- NaLiV2Mo2O12 (space group R3): r²SCAN+rVV10 energy of formation -2.3 eV per atom
- La4TiV4O15 (space group C2/c): r²SCAN energy of formation -3.3 eV per atom
- PrFeO4 (space group P2/c): r²SCAN energy of formation -2.2 eV per atom
- Ge3Ir2Te3 (space group R-3): r²SCAN+rVV10 energy of formation -0.4 eV per atom
- HgCdTe2 (space group F-43m): r²SCAN+rVV10 energy of formation -0.3 eV per atom
- YAsO3 (space group P21/c): r²SCAN+rVV10 energy of formation -2.6 eV per atom
- TlPF6 (space group C2/c): r²SCAN+rVV10 energy of formation -2.7 eV per atom
- GeSb2Te4 (space group R3m): r²SCAN+rVV10 energy of formation -0.1 eV per atom [experimental value: GeSb2Te4 (phase not stated): formation enthalpy = -92 kJ/mol]